Compound; Case; Functional; Remark; ¹¹⁵In quadrupole coupling C_Q (eQV_zz/h) [MHz]; ηQ
melt-quenched amorphous InGaZnO4 (quench rate 3 K/ps); "In atom (neighbours O at 2.03, 2.17, 2.20, 2.28 and 2.42 Å; H at 1.80 Å; nearest metal Ga at 2.96 Å; 1.8 Å from the defect) at interstitial H (charge -1; as H on metal; nearest metals In at 1.8 Å, Zn at 1.9 Å, Zn at 2.1 Å, Zn at 2.3 Å and In at 3.2 Å)"; DFT-r2SCAN; "such values missed their lab check, which had only other elements; a learned potential made the glass; usually not the lowest form at this charge; includes a lasting rearrangement of the glass"; -363; 0.61